{"formula": "Rb2SiCl6", "sg": "Fm-3m", "xc": "r2SCAN+rVV10", "E(VB) − E(VB−1) [eV]": 0.00}
{"formula": "ThSrBa2Se7", "sg": "Imm2", "xc": "r2SCAN+rVV10", "E(VB) − E(VB−1) [eV]": 0.22}
{"formula": "MoNb4Ba7O20", "sg": "P3m1", "xc": "r2SCAN", "E(VB) − E(VB−1) [eV]": 0.01}
{"formula": "YSr2SbO6", "sg": "R-3", "xc": "r2SCAN", "E(VB) − E(VB−1) [eV]": 0.12}
{"formula": "C16H19NO", "sg": "P-1", "xc": "r2SCAN+rVV10", "E(VB) − E(VB−1) [eV]": 0.01}
{"formula": "LaZn3As3", "sg": "R-3", "xc": "r2SCAN", "E(VB) − E(VB−1) [eV]": 0.00}
{"formula": "NaCl-type magnesium selenide", "xc": "r2SCAN", "E(VB) − E(VB−1) [eV]": 0.00}
{"formula": "Sr2P6O17", "sg": "P21", "xc": "r2SCAN", "E(VB) − E(VB−1) [eV]": 0.00}
{"formula": "Zn4CdTe4Se", "sg": "Imm2", "xc": "r2SCAN+rVV10", "E(VB) − E(VB−1) [eV]": 0.00}
{"formula": "C16H13BrN2O2", "sg": "P-1", "xc": "r2SCAN+rVV10", "E(VB) − E(VB−1) [eV]": 0.02}
{"formula": "Tl3PmBi2S6", "sg": "C2/m", "xc": "r2SCAN+rVV10", "E(VB) − E(VB−1) [eV]": 0.62}
{"formula": "ZnMg3Cl8", "sg": "R-3m", "xc": "r2SCAN+rVV10", "E(VB) − E(VB−1) [eV]": 0.00}
{"formula": "K2SCl6", "sg": "Fm-3m", "xc": "r2SCAN+rVV10", "E(VB) − E(VB−1) [eV]": 0.35}
{"formula": "PdSrBr4", "sg": "I-4m2", "xc": "r2SCAN+rVV10", "E(VB) − E(VB−1) [eV]": 0.00}
{"formula": "Ag2Se2O7", "sg": "P2_1/c", "xc": "r2SCAN", "E(VB) − E(VB−1) [eV]": 0.00}
{"formula": "AuTlK2Cl6", "sg": "P-1", "xc": "r2SCAN+rVV10", "E(VB) − E(VB−1) [eV]": 1.02}
{"formula": "Pt5In2S6", "sg": "P21/c", "xc": "r2SCAN", "E(VB) − E(VB−1) [eV]": 0.73}
{"formula": "Cs2V2O6·H2O", "sg": "Pbcm", "xc": "r2SCAN", "E(VB) − E(VB−1) [eV]": 0.00}
{"formula": "Pb5ZrTi4O15", "sg": "Cmm2", "xc": "r2SCAN", "E(VB) − E(VB−1) [eV]": 0.02}
{"formula": "AuS2Cl2", "sg": "P-1", "xc": "r2SCAN+rVV10", "E(VB) − E(VB−1) [eV]": 0.28}
{"formula": "zirconium(IV) chloride", "sg": "Pca2_1", "xc": "r2SCAN+rVV10", "E(VB) − E(VB−1) [eV]": 0.00}
{"formula": "HfNaRbBr6", "sg": "P-31c", "xc": "r2SCAN+rVV10", "E(VB) − E(VB−1) [eV]": 0.00}
{"formula": "sodium hexafluoroantimonate(V)", "sg": "Fm-3m", "xc": "r2SCAN", "E(VB) − E(VB−1) [eV]": 0.00}
{"formula": "La5O10Te2Br3", "sg": "C2/m", "xc": "r2SCAN", "E(VB) − E(VB−1) [eV]": 0.00}